Task: estimate the r2SCAN result for a Zn atom (bonded to 4 O; 2.64 Å from the defect) at an O vacancy (charge 0; the missing O was bonded to 1 Ga and 3 Zn; nearest metals Zn at 1.7 Å, Zn at 1.8 Å, Ga at 1.8 Å, Zn at 2.6 Å and In at 3.4 Å) in InGaZnO4 in the amorphous phase (remark: not checked against measurements; a learned potential made the glass; with the core hole its sign may differ).
Answer: Zn 1s BE shift (initial state only) vs. mean Zn BE of the defect-free film 0.51 eV and Zn 1s binding energy shift in the initial-state approximation, relative to the same atom without the defect 0.31 eV

Task: estimate the PBEsol ΔSCF on r2SCAN+rVV10 geometries result for a Si atom (in a molecule with no bond to the surface; bonded to C and 3 Cl) of intact adsorbed Si(nPr)Cl3 on amorphous SiO2 with 4.1 OH per nm² (coverage 0.69 per nm²) (remark: its lab check passed, but had no case like this; one small patch, and a learned potential made the glass; the surface is metastable, as it has a lower form).
Answer: Si 2p3/2 core ionization energy (relative to the vacuum level of the surface with no adsorbate, calibrated using one experimental peak) 108.35 eV and Si 2p3/2 core-level shift with respect to the substrate line -0.23 eV